Calculated properties

When the (100) surface of V5Al3 in I4/mmm (5.5 Å film) is calculated with r²SCAN+D3(BJ)-ATM, the work function is 4.53 eV.